Calculated properties

According to PET-OMat-S (machine-learned potential), GeSn2N4 (#122) (at 4 GPa) has a lowest q = 0 optical phonon frequency ν_opt (minus sign if imaginary) of 81.85 cm^-1.
At the PET-MAD-S 1.6 (machine-learned potential) level, Si2GeO6 (#21) (+1% biaxial strain in the (010) plane) shows an average volume per atom of 14.6 A^3/atom.